Calculated properties

DFT-PBE predicts that AlIn3As4 [P-43m] (remark: doubtful) has a Vickers hardness (empirical model) of 3.575 GPa, an isotropic aggregate VP of 3.933 km s⁻¹, an aggregate shear-wave velocity VS of 2.179 km s⁻¹ and a θD from elastic constants of 238.2 K.
DFT-PBE gives GaAl5As5P [Pmm2] a Vickers hardness (empirical model) of 6.227 GPa, an isotropic aggregate VP of 5.818 km s⁻¹, an aggregate shear-wave velocity VS of 3.359 km s⁻¹ and a θD from elastic constants of 389.8 K.
DFT (LDA) predicts that Al₄AsP₃ [P-43m] has a Vickers hardness (empirical model) of 6.890 GPa, an isotropic aggregate VP of 7.289 km s⁻¹, an aggregate shear-wave velocity VS of 4.056 km s⁻¹ and a θD from elastic constants of 490.2 K.
DFT-PBEsol predicts that Ga₃Al₃As₃SbP₂ [P31m] has a Vickers hardness (empirical model) of 6.110 GPa, an isotropic aggregate VP of 5.449 km s⁻¹, an aggregate shear-wave velocity VS of 3.086 km s⁻¹ and a θD from elastic constants of 360.6 K.
DFT-PBE gives In2Ga4P3As3 [Cm] a Vickers hardness (empirical model) of 5.733 GPa, an isotropic aggregate VP of 4.878 km s⁻¹, an aggregate shear-wave velocity VS of 2.822 km s⁻¹ and a θD from elastic constants of 323.4 K.
GFN1-xTB (tight binding) gives Ge7C [P-43m] a Vickers hardness (empirical model) of 5.468 GPa, an isotropic aggregate VP of 5.098 km s⁻¹, an aggregate shear-wave velocity VS of 2.670 km s⁻¹ and a θD from elastic constants of 320.9 K.
DFT-PBEsol predicts that Al₆SbP₂As₃ [P31m] has a Vickers hardness (empirical model) of 5.700 GPa, an isotropic aggregate VP of 5.996 km s⁻¹, an aggregate shear-wave velocity VS of 3.314 km s⁻¹ and a θD from elastic constants of 386.8 K.
DFT-PBE gives In₃Al₃SbP₂As₃ [P31m] a Vickers hardness (empirical model) of 4.685 GPa, an isotropic aggregate VP of 4.766 km s⁻¹, an aggregate shear-wave velocity VS of 2.661 km s⁻¹ and a θD from elastic constants of 296.4 K.